Computed values

Formula; System; Functional; Effective mass of electrons [m0]; experimental value
high quartz (silica); -1% biaxial strain in the (10-10) plane; DFT (PBEsol); 0.52; SiO2 (amorphous): electron mass 0.5 m_e (film, tunnelling effective mass, thermally grown thin oxide, Fowler-Nordheim tunnelling)